Calculated properties

Formula, Symmetry, Case, Theory, Remark, Result
1T-zirconium(IV) telluride, P-3m1, "Pt on the Zr site (Pt_{Zr}), 1 of 9 replaced", vdW-DF3-opt2, doubtful, "near-Fermi-level density of states (DOS, window half-width ≈ 0.4 eV) 0.347 states/eV per atom"
MgPb3S2Se2, R-3m, -, r²SCAN+rVV10, -, effective mass of electrons 0.26 m_e
hexagonal Zr3Rh2AuAl3, P-62m, "neutral N in an interstitial position (N_{i}), 27-atom host supercell", HSE06, "doubtful: the average over energy may be far from the value at the Fermi level itself, and can even change the other way", "near-Fermi-level density of states (DOS, window half-width ≈ 0.4 eV) 0.265 states/eV per atom"
ordered HfS1.5Se0.5, -, atomically thin sheet, r2SCAN, -, E_vac − E_VBM 6.37 eV
tetragonal Ba2TaRuO6, P4/mmm, "neutral C in an interstitial position (C_{i}), 30-atom host supercell", PBEsol, -, "near-Fermi-level density of states (DOS, window half-width ≈ 0.4 eV) 0.160 states/eV per atom; degree of spin polarisation around E_F -25.52 %; total spin moment per cell 0.999 Bohr magnetons; largest local spin magnetic moment μ_spin 0.409 Bohr magnetons"
Hf2SnSSe5, P3m1, "Al substituting for Sn, 1 in 4", r²SCAN+D3(BJ), -, substitution energy E_sub -0.47 eV
Heusler MnCo2Si, -, "Ru on the Co site (Ru_{Co}), 1 of 16 replaced", r2SCAN, -, "near-Fermi-level density of states (DOS, window half-width ≈ 0.4 eV) 0.336 states/eV per atom; degree of spin polarisation around E_F 85.48 %; total spin moment per cell 39 Bohr magnetons; largest local spin magnetic moment μ_spin 3.205 Bohr magnetons"
tetragonal Ta3Cr5N4, P4mm, -, PBEsol, doubtful, "near-Fermi-level density of states (DOS, window half-width ≈ 0.4 eV) 0.403 states/eV per atom; degree of spin polarisation around E_F 6.78 %; largest local spin magnetic moment μ_spin 1.967 Bohr magnetons"
cubic Ta4GaSe4S4, F-43m, -, MS1, -, V/N 21.2 Å³/atom
monoclinic NbMoWPt2Si6, Cm, -, PBEsol, -, enthalpy of formation -0.39 eV/atom
tetragonal Sr2Fe2OSe2F2, I4/mmm, -, HSE06, -, largest local spin magnetic moment μ_spin 3.461 Bohr magnetons
rhombohedral Ag4Cu3Al, R3m, -, EAM (force field), -, frequency of the lowest Γ-point optical mode (negative values denote imaginary frequencies) 31.56 cm⁻¹
Ni2Sn3, -, "slab cut parallel to the (0001) plane, ~11 Å thick, outermost Ni replaced by Pd", r2SCAN, -, workfunction 3.99 eV
trigonal MnNiSe2, P-3m1, "neutral Se antisite on the Ni site (Se_{Ni}), 36-atom host supercell", r²SCAN+rVV10, -, "near-Fermi-level density of states (DOS, window half-width ≈ 0.4 eV) 0.599 states/eV per atom; degree of spin polarisation around E_F -30.80 %; total spin moment per cell 56.43 Bohr magnetons; largest local spin magnetic moment μ_spin 4.527 Bohr magnetons"
NaCuF3, Pnma, "(001) surface, 10.7 Å film", HSE06, "doubtful: the cells may differ in a second way, such as a distortion that only some of them made, so their differences needn't come from the stated change", computed E_gap 3.99 eV
tetragonal Sr2Ca2Mg, I4/mmm, -, PET-OMAD-S (machine-learned potential), -, V/N 40.7 Å³/atom